reaction Al(C2H5)(Cp)* → Al(Cp)* + C2H5* on Al-terminated Ni2Al3(10-11)
functional: RPBE//rev-vdW-DF2
remark: an adsorbate's ring lies on the surface, and has nearly left its metal; the barrier may be far too high, as the path may not begin at the reactant's lowest pose
activation barrier from the adsorbed reactant: 0.77 eV

the reaction SiBr3CH3* → SiBr2CH3* + Br* on Mo/Si-terminated tetragonal MoSi2(110)
functional: rev-vdW-DF2
remark: this method missed its lab check; further bonds break past the saddle
activation barrier from the adsorbed reactant: 0.36 eV
energy of the transition state relative to the gas-phase reactant: -1.93 eV

CH3CCH(a) → CH2CCH(a) + H(a) on the Al-terminated (100) face of NiAl
functional: rev-vdW-DF2
remark: this method missed its lab check
activation barrier from the adsorbed reactant: 1.13 eV
energy of the transition state relative to the gas-phase reactant: -1.76 eV

reaction Ru(cymene)(tmm)* → Ru(tmm)* + cymene* on Ru(0001) precovered with 5.0 H per nm², 1.59 nm² cell, cymene: p-cymene, tmm: trimethylenemethane
functional: optB88-vdW//rev-vdW-DF2
remark: the same calculation in rev-vdW-DF2 missed its lab check on clean surfaces' barriers; the search may have missed a lower arrangement of the layer; the saddle is mainly another motion than the bond's breaking
activation barrier from the adsorbed reactant: 0.91 eV

reaction Rh(MeCp)* → Rh(cyclo[C(CH2)CHCHCHCH])* + H* on Rh(100)
functional: r²SCAN+rVV10//rev-vdW-DF2
remark: the same calculation in rev-vdW-DF2 missed its lab check; a ligand is bound by another atom than usual; an adsorbate's ring lies on the surface, and has nearly left its metal; the barrier may be too low, as DFT didn't follow the whole path
activation barrier from the adsorbed reactant: 0.49 eV

cyclo[CH2CH2CH2CH2CH2]* → cyclo[CH2CH2CH2CH2CH]* + H* on the Sc/Si-terminated ScSi(010) surface (axes c < a < b)
functional: optB88-vdW//rev-vdW-DF2
remark: the same calculation in rev-vdW-DF2 missed its lab check
activation barrier from the adsorbed reactant: 1.08 eV
energy of the transition state relative to the gas-phase reactant: 0.45 eV

Si3H8(ads) → SiH3SiH2SiH2(ads) + H(ads) on NiSi2(111) (Si termination, Cl precoverage 8.7 nm⁻²), 1.15 nm² surface supercell
functional: rev-vdW-DF2
remark: this method missed its lab check on clean surfaces' barriers; the surface itself rearranges; the layer rearranges into a higher form than its reference, and a lower one may exist
activation barrier from the adsorbed reactant: 1.58 eV
reverse activation barrier from the separately adsorbed products: 0.82 eV
energy of the transition state relative to the gas-phase reactant: 1.21 eV
energy of the transition state less that on the clean surface, both relative to the gas: 1.00 eV

(CH3)2NNH2* → CH3N(CH2)NH2* + H* on ethylbenzene-precovered Mo(110) (1.7 molecules/nm²), 1.75 nm² cell, PhEt: ethylbenzene
functional: rev-vdW-DF2
remark: this method missed its lab check on clean surfaces' barriers; the search may have missed a lower arrangement of the layer
activation barrier from the adsorbed reactant: 0.34 eV

the reaction CH4* → CH3* + H* on Al/Co-terminated CoAl(110) precovered with 6.6 Al(CH3) per nm², 0.91 nm² cell
functional: RPBE//rev-vdW-DF2
remark: the barrier may be too high, as the path starts above the reactants' lowest state
activation barrier from the adsorbed reactant: 2.11 eV
energy of the transition state relative to the gas-phase reactant: 2.15 eV
energy of the transition state less that on the clean surface, both relative to the gas: 1.17 eV

decomposition of surface-bound Ti(CH3)Cl3 to surface-bound Ti(CH2)Cl3 and H on Al-terminated Al3Ti(110) bearing an H precoverage of 17.1 per nm², 1.4 nm² surface supercell
functional: rev-vdW-DF2
remark: this method missed its lab check on clean surfaces' barriers; the search may have missed a lower arrangement of the layer; a lower path may have been missed
activation barrier from the adsorbed reactant: 1.17 eV

reaction cyclo[CH2CH2CH2CHCH2CH2CHCH]* → cod* + H* on Al/Cu-terminated θ-CuAl2(101), cod: 1,5-cyclooctadiene
functional: rev-vdW-DF2
remark: this method missed its lab check; the barrier may be too low, as DFT didn't follow the whole path
activation barrier from the adsorbed reactant: 1.35 eV

the reaction RhCl2* → RhCl* + Cl* on Al/Rh-terminated RhAl(110) precovered with 7.9 CH per nm², 1.01 nm² cell
functional: optB88-vdW//rev-vdW-DF2
remark: the same calculation in rev-vdW-DF2 missed its lab check on clean surfaces' barriers; the surface itself rearranges; the barrier may be too high, as the path starts above the reactants' lowest state; the saddle has no imaginary mode on a rigid slab; the layer rearranges into a higher form than its reference, and a lower one may exist; the search may have missed a lower arrangement of the layer; the barrier may be too low, as DFT didn't follow the whole path
activation barrier from the adsorbed reactant: 1.41 eV
reverse activation barrier from the separately adsorbed products: 1.14 eV

the reaction Si3H8* → SiH3SiH2* + SiH3* on Ni/Si-terminated NiSi(111) precovered with 8.6 CO per nm², 1.16 nm² cell
functional: rev-vdW-DF2
remark: this method missed its lab check on clean surfaces' barriers; the surface itself rearranges; the barrier may be too high, as the path starts above the reactants' lowest state; the layer rearranges into a higher form than its reference, and a lower one may exist
activation barrier from the adsorbed reactant: 3.37 eV

reaction AlCpCl2* → AlCpCl* + Cl* on Al-terminated D023-ZrAl3(110)
functional: rev-vdW-DF2
remark: this method missed its lab check
activation barrier from the adsorbed reactant: 0.07 eV
energy of the transition state relative to the gas-phase reactant: -2.27 eV

the reaction SiH2Cl2* → SiHCl2* + H* on Si-terminated Mo3Si(110) precovered with 7.4 Br per nm², 1.35 nm² cell
functional: r²SCAN+rVV10//rev-vdW-DF2
remark: the same calculation in rev-vdW-DF2 missed its lab check on clean surfaces' barriers; the saddle has no imaginary mode on a rigid slab; the layer rearranges into a higher form than its reference, and a lower one may exist
activation barrier from the adsorbed reactant: 1.12 eV
energy of the transition state relative to the gas-phase reactant: 0.78 eV

dissociation of adsorbed CoI2 into adsorbed CoI and I on the Co/Si-terminated CoSi2(110) surface
functional: optB88-vdW//rev-vdW-DF2
remark: the same calculation in rev-vdW-DF2 missed its lab check; DFT didn't follow the whole path
activation barrier from the adsorbed reactant: 0.13 eV

loss of one F atom from adsorbed IrF4 to the Ir(100) surface, leaving IrF3* and F*
functional: optB88-vdW//rev-vdW-DF2
remark: the same calculation in rev-vdW-DF2 missed its lab check
activation barrier from the adsorbed reactant: 0.35 eV

surface reaction SiH2Cl2(ad) → SiH2Cl(ad) + Cl(ad) on the Si termination of C54-TiSi2(111) in the presence of 15.4 preadsorbed F atoms per nm², 1.36 nm² surface supercell
functional: r²SCAN+rVV10//rev-vdW-DF2
remark: the same calculation in rev-vdW-DF2 missed its lab check on clean surfaces' barriers; the surface itself rearranges; the layer rearranges into a lower form than its reference; the layer has a lower arrangement that the search missed; counts from the reactant's rearranged layer; may include a further rebuilding of the surface
activation barrier from the adsorbed reactant: 1.61 eV

reaction Hf(cyclo[CCHCHCHCH])(NH)* → Hf(NH)* + cyclo[CCHCHCHCH]* on Hf/N-terminated HfN(100)
functional: RPBE//rev-vdW-DF2
remark: a much lower path may exist; DFT didn't follow the whole path; the saddle is mainly another motion than the bond's breaking
activation barrier from the adsorbed reactant: 2.66 eV

reaction NiCp(NO)* → Ni(NO)* + (Cp)* on Ni-terminated δ-Ni2Si(100) (axes b < a < c) precovered with 22.9 Ni per nm², 1.05 nm² surface supercell
functional: rev-vdW-DF2
remark: this method missed its lab check on clean surfaces' barriers; the saddle has no imaginary mode on a rigid slab
activation barrier from the adsorbed reactant: 0.18 eV
energy of the transition state relative to the gas-phase reactant: -3.61 eV

adsorbed C2H5 → adsorbed CH3CH + adsorbed H on η2-CuAl(001) with Al/Cu termination, lattice axes labelled so that b < c < a
functional: RPBE//rev-vdW-DF2
activation barrier from the adsorbed reactant: 1.80 eV

reaction Al(CH3)2Cl* → Al(CH3)Cl* + CH3* on the Al/Sc termination of Al3Sc(111) precovered by Cp at 3.0 per nm², 2.03 nm² surface supercell
functional: r²SCAN+rVV10//rev-vdW-DF2
remark: the same calculation in rev-vdW-DF2 missed its lab check on clean surfaces' barriers; the surface itself rearranges; may include a further rebuilding of the surface
activation barrier from the adsorbed reactant: 0.84 eV

the reaction CHCHCHCHC* → CCHCHCHC* + H* on Al/Ru-terminated RuAl(110)
functional: optB88-vdW//rev-vdW-DF2
remark: the same calculation in rev-vdW-DF2 missed its lab check
activation barrier from the adsorbed reactant: 0.03 eV

loss of one H atom from adsorbed CH3CH(CH3)OH to the Pt(111) surface, leaving CH3C(CH3)OH* and H*
functional: optB88-vdW//rev-vdW-DF2
remark: the same calculation in rev-vdW-DF2 missed its lab check; further bonds break past the saddle
activation barrier from the adsorbed reactant: 0.54 eV
energy of the transition state relative to the gas-phase reactant: -0.27 eV

loss of one Cl atom from adsorbed SiCl3CH3 to the Co(0001) surface, leaving SiCl2CH3* and Cl*
functional: rev-vdW-DF2
remark: this method missed its lab check; further bonds break past the saddle
activation barrier from the adsorbed reactant: 0.55 eV
energy of the transition state relative to the gas-phase reactant: 0.08 eV

reaction SiH3Cl* → SiH2Cl* + H* on Si-terminated PtSi(011) (axes b < a < c) precovered with 3.8 CH2CHCH2 per nm², 1.58 nm² surface supercell
functional: rev-vdW-DF2
remark: this method missed its lab check on clean surfaces' barriers
activation barrier from the adsorbed reactant: 0.81 eV
reverse activation barrier from the separately adsorbed products: 1.35 eV
energy of the transition state relative to the gas-phase reactant: 0.46 eV

Si3H8(ads) → SiH3SiH2SiH2(ads) + H(ads) on Si-terminated NbSi2(10-12), N(CH3)2-precovered at 3.9 nm⁻², 1.53 nm² surface supercell
functional: r²SCAN+rVV10//rev-vdW-DF2
remark: the same calculation in rev-vdW-DF2 missed its lab check on clean surfaces' barriers; an adsorbed state may be short-lived; it may split as it lands; the surface itself rearranges; the layer rearranges into a higher form than its reference, and a lower one may exist; the top lies below the separated reactants or products
activation barrier from the adsorbed reactant: -0.07 eV

reaction Co(CH3CH(CH2)NC(CH3)NCH(CH3)CH3)* → Co* + CH3CH(CH2)NC(CH3)NCH(CH3)CH3* on Co/Si-terminated CoSi(100) precovered with 15.4 Si per nm², 1.56 nm² surface supercell
functional: rev-vdW-DF2
remark: this method missed its lab check on clean surfaces' barriers; the surface itself rearranges; the layer rearranges into a higher form than its reference, and a lower one may exist; the layer is metastable
activation barrier from the adsorbed reactant: 1.03 eV

TaH3* dissociation to TaH2* + H* over ε-TaN(10-11) with N termination
functional: r²SCAN+rVV10//rev-vdW-DF2
remark: the same calculation in rev-vdW-DF2 missed its lab check
activation barrier from the adsorbed reactant: 0.70 eV